O-covered Ir(100) at a coverage of 0.9 O atoms/nm², starting from the clean surface (1.18 nm^2 surface supercell) was studied in r2SCAN+rVV10 (remark: from a provisional projection), where its average O–Ir ICOHP of added O bonded to 2 Ir equals -4.90 eV and its ICOBI-derived mean bond order of O–Ir bonds formed by added O having 2 Ir in the first coordination shell equals 0.63.